DFT results

Task: estimate the HISS result for the V_O-2H complex in a-InGaZnO with In:Ga:Zn = 4:1:1 (remark: a learned potential made the glass; not checked against measurements).
Answer: standard deviation over sites of the reaction energy per H for filling the vacancy from H2 gas, charge state +2 empty and 0 filled, Fermi level at the CBM 0.33 eV

Task: estimate the PBE0-D3(BJ)//ωB97X-D3(BJ) result for the gas-phase dissociative ionization e⁻ + IrCp(CO)(SMe2) → IrCp(SMe2)⁺ + CO + 2 e⁻ (remark: not checked against measurements).
Answer: thermochemical threshold at 0 K 8.93 eV